Relaxed structures from a DFT study of O on Sb's site at the Sb core of the 90° Shockley partial in AlSb (F-43m)

They can include metastable forms and reference structures, such as a clean host or a free molecule. Learned potentials proposed many of the starting structures, and made any amorphous part.

The defect in the dipole's cell (Al288OSb287, charge +1), relaxed in r2SCAN:
576
Lattice="21.3824 -21.4636 0.0156 23.9224 21.4636 -0.0279 0 0 17.4789" pbc="T T T"
Sb 22.249 -18.339 0.013
Al 24.749 -17.435 0.017
Sb 24.638 -14.757 0.012
Sb 17.075 -14.746 0.009
Al 19.607 -13.848 0.012
Al 27.126 -13.818 0.009
Sb 11.961 -11.183 0.02
Sb 19.573 -11.166 0.009
Sb 27.096 -11.154 0.009
Al 22.102 -10.277 0.007
Al 29.606 -10.284 0.005
Sb 22.141 -7.595 0.007
Sb 29.636 -7.619 0.008
Al 9.374 -6.667 0.019
Al 17.099 -6.686 0.002
Al 24.666 -6.698 0.004
Sb 9.276 -3.988 0.021
Al 4.167 -3.121 0.014
Al 19.8 -3.124 -0.004
Sb 20.162 -0.462 -0.004
Al 1.226 0.452 0.024
Sb 23.023 3.128 -0.003
Sb 38.588 3.081 0.006
Sb 15.63 3.275 -0.004
Al 25.558 4.04 -0.009
Al 41.114 4.039 -0.013
Al 18.124 4.084 0.005
Sb 33.333 6.615 0.02
Sb 18.2 6.739 0.015
Sb 25.686 6.713 0
Al 20.701 7.616 0.005
Al 28.225 7.595 -0.001
Al 35.872 7.567 -0.002
Sb 13.206 10.284 -0.011
Sb 20.726 10.283 0.016
Sb 28.267 10.276 0.001
Al 15.724 11.103 0.048
Al 23.229 11.187 0
Al 30.801 11.172 0.014
Sb 23.186 13.863 -0.001
Sb 30.773 13.858 -0.001
Al 18.194 14.67 0.009
Al 25.698 14.759 -0.007
Sb 25.571 17.436 -0.019
Al 32.156 -6.777 0.089
Sb 3.778 -0.453 0.092
Al 8.659 0.434 0.064
Al 33.307 3.901 0.056
Sb 15.716 13.757 0.12
Al 34.733 -3.33 0.257
Al 15.092 0.684 0.319
Sb 35.244 -0.712 0.727
Al 12.728 0.669 1.403
Sb 37.886 -0.673 1.934
Sb 13.328 -3.887 2.021
Al 13.267 -6.593 2.118
Al 31 -3.177 2.138
Al 23.606 -3.117 2.139
Sb 31.349 -0.512 2.092
Al 26.47 0.457 2.084
Al 42.787 0.473 2.148
Sb 11.938 3.181 2.059
Al 29.424 3.967 2.14
Al 7.066 4.075 2.143
Al 9.474 7.629 2.129
Sb 18.486 -18.324 2.191
Al 21.002 -17.422 2.198
Sb 20.874 -14.748 2.194
Sb 28.365 -14.726 2.176
Al 15.762 -13.886 2.195
Al 23.389 -13.858 2.194
Sb 15.757 -11.183 2.188
Sb 23.347 -11.182 2.191
Sb 30.83 -11.183 2.181
Al 33.35 -10.375 2.209
Al 18.3 -10.275 2.196
Al 25.854 -10.281 2.195
Al 10.7 -10.236 2.209
Sb 33.35 -7.732 2.247
Sb 18.342 -7.585 2.201
Sb 25.887 -7.608 2.189
Sb 10.713 -7.52 2.2
Al 20.887 -6.7 2.19
Al 28.4 -6.734 2.183
Sb 28.505 -4.057 2.156
Sb 5.484 -3.996 2.211
Sb 21.05 -4.019 2.178
Al 38.266 -3.311 2.207
Al 15.975 -3.058 2.161
Al 8.014 -3.04 2.246
Sb 23.915 -0.448 2.151
Al 19.04 0.448 2.216
Sb 4.606 3.114 2.184
Sb 19.291 3.122 2.192
Sb 26.84 3.118 2.152
Al 37.19 3.894 2.188
Al 21.799 4.031 2.188
Al 14.379 4.166 2.153
Sb 37.139 6.612 2.176
Sb 21.922 6.705 2.193
Sb 29.514 6.662 2.163
Sb 14.443 6.811 2.191
Al 32.068 7.546 2.213
Al 16.963 7.601 2.204
Al 24.436 7.616 2.185
Sb 16.976 10.255 2.23
Sb 24.48 10.294 2.19
Sb 32.097 10.258 2.193
Al 19.47 11.159 2.202
Al 27.004 11.191 2.185
Sb 19.433 13.828 2.21
Sb 26.976 13.874 2.183
Al 21.923 14.74 2.189
Al 29.504 14.783 2.187
Sb 21.777 17.413 2.165
Al 24.271 18.325 2.163
Sb 23.922 20.998 2.169
Al 35.844 -6.88 2.336
Sb 16.544 -0.434 2.259
Al 5.1 0.457 2.254
Sb 34.541 3.023 2.305
Sb 7.703 -0.366 2.414
Sb 35.815 -4.232 2.469
Al 33.796 0.447 2.632
Sb 12.769 -0.396 3.937
Al 30.092 0.468 4.213
Al 38.906 0.456 4.233
Sb 14.516 -7.515 4.34
Sb 32.104 -4.268 4.292
Sb 24.783 -4.029 4.347
Al 27.294 -3.122 4.326
Al 12.167 -2.996 4.264
Sb 27.592 -0.455 4.309
Sb 41.487 -0.465 4.274
Sb 15.541 3.136 4.326
Al 25.581 4.031 4.342
Al 41.111 4.03 4.342
Al 10.737 4.12 4.272
Sb 10.72 6.777 4.303
Al 28.246 7.601 4.347
Sb 22.254 -18.337 4.382
Al 24.756 -17.435 4.386
Sb 17.072 -14.756 4.375
Sb 24.629 -14.764 4.38
Al 19.603 -13.859 4.378
Al 27.128 -13.87 4.375
Sb 11.968 -11.185 4.387
Sb 19.57 -11.179 4.376
Sb 27.077 -11.202 4.375
Al 22.096 -10.288 4.375
Al 29.58 -10.335 4.368
Al 14.496 -10.226 4.364
Sb 29.576 -7.679 4.373
Sb 22.135 -7.609 4.371
Al 32.092 -6.902 4.414
Al 17.083 -6.651 4.384
Al 24.652 -6.705 4.367
Al 9.455 -6.543 4.39
Sb 39.481 -4.107 4.427
Sb 17.19 -3.962 4.388
Sb 9.482 -3.81 4.394
Al 4.13 -3.136 4.385
Al 19.789 -3.106 4.366
Sb 3.771 -0.464 4.377
Sb 20.156 -0.444 4.447
Al 15.266 0.444 4.416
Al 1.246 0.458 4.355
Al 22.71 0.455 4.375
Sb 23.045 3.122 4.362
Sb 30.67 3.092 4.366
Sb 38.565 3.113 4.358
Sb 8.242 3.259 4.361
Al 18.049 4.01 4.371
Sb 33.33 6.636 4.432
Sb 18.163 6.683 4.39
Sb 25.706 6.712 4.357
Al 13.213 7.644 4.384
Al 20.669 7.586 4.377
Al 35.88 7.566 4.37
Sb 13.208 10.291 4.405
Sb 20.705 10.26 4.386
Sb 28.296 10.294 4.359
Al 15.73 11.095 4.424
Al 23.21 11.171 4.377
Al 30.834 11.214 4.37
Sb 23.173 13.848 4.378
Sb 30.841 13.923 4.363
Al 18.189 14.688 4.406
Al 25.683 14.746 4.368
Sb 25.537 17.42 4.36
Al 20.543 18.331 4.357
Al 33.296 3.933 4.488
Sb 15.721 13.742 4.478
Al 34.513 -3.313 4.621
Al 8.821 0.668 4.7
Sb 34.014 -0.688 5.119
Al 11.182 0.66 5.786
Sb 31.352 -0.663 6.265
Al 30.932 -3.287 6.425
Sb 11.91 3.178 6.442
Sb 15.778 -11.149 6.546
Al 28.368 -6.766 6.549
Al 13.264 -6.593 6.545
Sb 28.437 -4.1 6.522
Sb 21.039 -4.027 6.548
Sb 13.322 -3.885 6.536
Al 23.579 -3.114 6.538
Sb 37.899 -0.517 6.467
Al 26.449 0.489 6.51
Al 42.77 0.458 6.467
Sb 26.819 3.146 6.541
Al 21.793 4.013 6.543
Al 29.378 4.036 6.523
Al 14.396 4.066 6.529
Sb 29.497 6.712 6.549
Al 9.481 7.623 6.503
Al 24.439 7.597 6.544
Al 27.005 11.167 6.547
Sb 26.97 13.849 6.546
Al 29.493 14.755 6.543
Sb 23.946 21.012 6.512
Sb 18.463 -18.336 6.56
Al 20.987 -17.434 6.566
Sb 20.864 -14.758 6.567
Sb 28.363 -14.716 6.577
Al 23.381 -13.868 6.567
Al 15.806 -13.837 6.561
Sb 23.335 -11.191 6.564
Sb 30.832 -11.18 6.553
Al 18.319 -10.265 6.56
Al 25.843 -10.297 6.556
Al 33.337 -10.323 6.604
Al 10.702 -10.236 6.571
Sb 33.329 -7.671 6.634
Sb 18.36 -7.584 6.554
Sb 25.861 -7.625 6.557
Sb 10.713 -7.523 6.57
Al 20.903 -6.703 6.559
Sb 5.461 -4.032 6.557
Al 38.212 -3.199 6.588
Al 7.977 -3.064 6.56
Al 15.938 -3.029 6.596
Sb 23.934 -0.452 6.553
Al 4.887 0.448 6.604
Al 18.83 0.452 6.617
Sb 4.602 3.126 6.56
Sb 19.271 3.109 6.556
Al 37.286 4.02 6.578
Al 7.071 4.086 6.574
Sb 14.42 6.744 6.571
Sb 21.921 6.691 6.554
Sb 37.199 6.703 6.555
Al 16.936 7.58 6.578
Al 32.052 7.587 6.592
Sb 16.958 10.241 6.613
Sb 24.48 10.276 6.553
Sb 32.092 10.286 6.566
Al 19.459 11.139 6.576
Sb 19.43 13.807 6.584
Al 21.915 14.746 6.562
Sb 21.765 17.424 6.566
Al 24.267 18.333 6.551
Al 35.841 -6.863 6.664
Sb 35.8 -4.213 6.739
Sb 7.376 -0.442 6.659
Sb 34.745 3.089 6.684
Sb 16.219 -0.355 6.769
Al 35.476 0.509 6.991
Sb 11.15 -0.427 8.298
Al 30.336 0.485 8.541
Sb 32.213 -4.082 8.642
Al 11.798 -3.026 8.624
Sb 27.757 -0.438 8.64
Al 39.146 0.44 8.605
Al 10.75 4.119 8.639
Al 27.125 -13.815 8.747
Sb 27.092 -11.149 8.746
Al 14.504 -10.258 8.736
Al 29.603 -10.284 8.733
Sb 14.546 -7.565 8.708
Sb 29.619 -7.614 8.737
Al 17.101 -6.686 8.741
Sb 17.235 -4.008 8.735
Sb 24.793 -4.017 8.74
Al 19.803 -3.124 8.739
Al 27.311 -3.095 8.693
Sb 20.165 -0.463 8.733
Sb 41.645 -0.472 8.689
Al 22.686 0.463 8.713
Sb 8.309 3.131 8.728
Sb 23.027 3.126 8.734
Sb 30.698 3.129 8.691
Sb 15.634 3.273 8.738
Al 25.561 4.04 8.727
Al 41.116 4.04 8.731
Al 18.128 4.082 8.745
Sb 25.689 6.712 8.737
Sb 10.711 6.779 8.693
Al 20.704 7.614 8.743
Al 28.228 7.591 8.743
Al 35.877 7.579 8.74
Sb 28.27 10.273 8.742
Al 23.232 11.185 8.74
Sb 23.189 13.861 8.741
Sb 30.775 13.858 8.738
Al 25.701 14.757 8.734
Sb 25.575 17.434 8.726
Sb 22.249 -18.337 8.753
Al 24.75 -17.433 8.756
Sb 24.638 -14.755 8.752
Sb 17.076 -14.744 8.751
Al 19.608 -13.847 8.755
Sb 11.963 -11.175 8.762
Sb 19.574 -11.165 8.753
Al 22.103 -10.276 8.753
Sb 22.144 -7.595 8.754
Al 32.123 -6.761 8.816
Al 9.375 -6.667 8.758
Al 24.672 -6.701 8.752
Sb 39.382 -4.12 8.803
Sb 9.279 -3.988 8.759
Al 4.169 -3.12 8.756
Sb 3.778 -0.452 8.837
Al 8.66 0.437 8.806
Al 1.226 0.453 8.766
Sb 38.589 3.083 8.752
Al 33.316 3.932 8.824
Sb 33.334 6.638 8.774
Sb 18.204 6.736 8.757
Al 13.2 7.666 8.756
Sb 13.175 10.342 8.808
Sb 20.728 10.281 8.755
Al 15.706 11.124 8.795
Al 30.803 11.171 8.754
Sb 15.681 13.781 8.846
Al 18.169 14.684 8.76
Al 20.483 18.307 8.757
Al 34.719 -3.28 8.975
Al 15.095 0.682 9.059
Sb 35.252 -0.675 9.437
Al 12.73 0.668 10.143
Al 30.769 -2.948 10.458
Sb 37.87 -0.664 10.678
Sb 13.327 -3.889 10.759
Sb 31.341 -0.414 10.841
Al 26.454 0.472 10.83
Sb 11.94 3.18 10.8
Sb 18.493 -18.32 10.933
Al 21.01 -17.415 10.939
Sb 20.882 -14.741 10.937
Sb 28.376 -14.701 10.916
Al 15.76 -13.887 10.936
Al 23.398 -13.848 10.936
Sb 15.755 -11.184 10.929
Sb 23.361 -11.172 10.935
Sb 30.833 -11.135 10.926
Al 18.298 -10.276 10.937
Al 25.871 -10.269 10.941
Sb 18.339 -7.586 10.942
Sb 25.909 -7.595 10.942
Sb 10.712 -7.52 10.94
Al 20.884 -6.7 10.935
Al 28.434 -6.749 10.942
Al 13.267 -6.595 10.858
Sb 28.467 -4.063 10.928
Sb 5.491 -3.996 10.948
Sb 21.027 -4.019 10.939
Al 15.974 -3.062 10.899
Al 23.571 -3.108 10.926
Sb 23.903 -0.442 10.898
Al 42.789 0.476 10.893
Sb 4.615 3.126 10.923
Sb 19.296 3.118 10.93
Sb 26.832 3.129 10.903
Al 37.191 3.893 10.934
Al 21.802 4.028 10.925
Al 29.413 3.982 10.918
Al 7.074 4.094 10.884
Al 14.382 4.164 10.893
Sb 37.136 6.611 10.917
Sb 21.927 6.702 10.929
Sb 29.51 6.673 10.923
Sb 14.448 6.81 10.935
Al 16.965 7.609 10.942
Al 24.44 7.613 10.924
Al 9.482 7.663 10.876
Sb 24.485 10.291 10.927
Sb 32.096 10.264 10.939
Al 19.471 11.157 10.939
Al 27.008 11.189 10.925
Sb 19.427 13.825 10.944
Sb 26.982 13.872 10.922
Al 21.919 14.738 10.928
Al 29.507 14.784 10.926
Sb 21.785 17.412 10.914
Al 24.278 18.33 10.907
Sb 23.925 21.004 10.915
Al 10.699 -10.234 10.951
Al 33.303 -10.204 11.012
Al 38.103 -3.31 11.021
Al 8.02 -3.039 10.984
Sb 16.547 -0.441 10.995
Al 19.041 0.445 10.955
Al 5.105 0.466 10.993
Al 32.064 7.555 10.966
Sb 16.974 10.264 10.964
Sb 33.253 -7.491 11.115
Al 35.81 -6.849 11.057
Sb 34.542 3.001 11.068
Sb 7.705 -0.364 11.154
Sb 35.575 -4.216 11.29
Al 33.84 0.403 11.397
Sb 12.771 -0.4 12.675
Al 12.167 -2.998 13.004
Sb 41.477 -0.461 13.013
Al 30.07 0.43 13.01
Al 38.897 0.461 12.975
Al 10.739 4.126 13.009
Sb 10.722 6.787 13.04
Sb 22.274 -18.318 13.121
Al 24.776 -17.407 13.125
Sb 17.073 -14.754 13.115
Sb 24.663 -14.726 13.119
Al 19.605 -13.856 13.118
Al 27.165 -13.807 13.115
Sb 11.963 -11.192 13.128
Sb 19.573 -11.176 13.116
Sb 27.152 -11.116 13.118
Al 22.1 -10.286 13.117
Al 14.491 -10.231 13.105
Al 29.667 -10.196 13.115
Sb 22.14 -7.607 13.112
Sb 14.511 -7.52 13.08
Sb 29.743 -7.482 13.143
Al 17.076 -6.654 13.125
Al 24.659 -6.704 13.116
Al 9.455 -6.543 13.13
Sb 39.453 -4.118 13.148
Sb 17.177 -3.965 13.134
Sb 24.805 -4.029 13.106
Sb 9.483 -3.81 13.134
Al 4.141 -3.131 13.121
Al 19.769 -3.105 13.12
Al 27.321 -3.116 13.129
Sb 3.776 -0.458 13.115
Sb 27.567 -0.452 13.055
Al 1.255 0.472 13.095
Al 22.703 0.461 13.124
Sb 15.549 3.122 13.056
Sb 23.039 3.127 13.106
Sb 30.667 3.059 13.131
Sb 38.571 3.115 13.098
Sb 8.245 3.265 13.099
Al 18.052 4.009 13.106
Al 25.573 4.036 13.093
Al 41.117 4.033 13.082
Sb 18.169 6.682 13.122
Sb 25.704 6.715 13.102
Al 20.674 7.582 13.112
Al 28.242 7.608 13.102
Al 35.873 7.557 13.112
Al 13.209 7.666 13.11
Sb 13.204 10.324 13.125
Sb 20.712 10.254 13.118
Sb 28.295 10.299 13.105
Al 23.216 11.169 13.112
Al 30.832 11.218 13.114
Sb 23.178 13.845 13.11
Sb 30.841 13.926 13.104
Al 18.178 14.677 13.138
Al 25.687 14.746 13.103
Sb 25.554 17.422 13.092
Al 20.521 18.334 13.082
Sb 20.151 -0.443 13.191
Al 15.269 0.433 13.152
Al 33.289 3.912 13.242
Sb 33.325 6.62 13.176
Al 15.731 11.115 13.156
Sb 15.701 13.762 13.201
Al 32.188 -6.321 13.35
Al 8.823 0.672 13.437
Al 34.061 -3.631 13.505
O 32.395 -4.459 13.737
Sb 33.947 -0.891 13.835
Al 11.183 0.659 14.522
Al 31.279 -3.619 15.003
Sb 31.319 -0.895 14.956
Sb 28.645 -4.141 15.197
Sb 37.889 -0.524 15.202
Al 42.771 0.46 15.203
Sb 11.912 3.175 15.176
Al 9.484 7.638 15.237
Sb 23.949 21.018 15.245
Sb 18.47 -18.333 15.297
Al 20.993 -17.431 15.304
Sb 20.87 -14.755 15.305
Sb 28.369 -14.703 15.314
Al 15.793 -13.853 15.3
Al 23.387 -13.864 15.305
Sb 15.77 -11.161 15.285
Sb 23.346 -11.189 15.301
Sb 30.836 -11.159 15.293
Al 18.311 -10.271 15.299
Al 25.855 -10.294 15.296
Al 33.33 -10.292 15.31
Al 10.699 -10.24 15.312
Sb 18.353 -7.589 15.293
Sb 25.866 -7.629 15.299
Sb 10.71 -7.526 15.311
Al 28.372 -6.781 15.298
Al 20.895 -6.703 15.297
Al 13.261 -6.596 15.286
Sb 5.463 -4.03 15.296
Sb 21.039 -4.028 15.288
Sb 13.316 -3.887 15.278
Al 38.17 -3.2 15.28
Al 7.979 -3.063 15.299
Al 23.582 -3.118 15.288
Al 15.929 -3.03 15.341
Sb 23.927 -0.453 15.296
Al 4.891 0.454 15.342
Al 26.442 0.485 15.272
Sb 4.607 3.134 15.298
Sb 19.267 3.111 15.296
Sb 26.813 3.142 15.286
Al 21.788 4.016 15.287
Al 29.378 4.018 15.281
Al 37.263 3.982 15.313
Al 7.075 4.095 15.311
Al 14.401 4.053 15.252
Sb 14.431 6.725 15.275
Sb 21.918 6.694 15.296
Sb 29.496 6.699 15.293
Sb 37.184 6.674 15.294
Al 16.941 7.579 15.307
Al 24.435 7.6 15.288
Al 32.048 7.583 15.332
Sb 16.966 10.241 15.335
Sb 24.479 10.278 15.294
Sb 32.089 10.283 15.306
Al 19.469 11.132 15.306
Al 27.002 11.173 15.289
Sb 19.439 13.797 15.307
Sb 26.968 13.853 15.285
Al 21.92 14.745 15.291
Al 29.492 14.757 15.283
Sb 21.782 17.424 15.271
Al 24.28 18.339 15.273
Sb 33.344 -7.625 15.361
Al 35.87 -6.877 15.435
Sb 7.377 -0.441 15.394
Al 18.826 0.454 15.36
Sb 34.73 2.994 15.403
Sb 35.751 -4.232 15.461
Sb 16.217 -0.357 15.511
Al 35.424 0.38 15.713
Sb 11.149 -0.427 17.036
Al 30.358 0.365 17.284
Al 39.138 0.439 17.341
Sb 14.543 -7.568 17.447
Sb 24.874 -4.021 17.433
Al 27.434 -3.138 17.39
Al 11.795 -3.026 17.365
Sb 27.765 -0.471 17.374
Sb 41.642 -0.472 17.42
Sb 30.708 3.04 17.403
Al 10.749 4.112 17.372
Sb 10.713 6.769 17.42
Al 14.501 -10.263 17.475
Sb 32.222 -4.109 17.457
Sb 39.431 -4.134 17.451
Sb 17.232 -4.008 17.475
Al 22.684 0.464 17.456
Sb 8.307 3.127 17.464
Al 13.214 7.624 17.457
Al 20.513 18.309 17.453
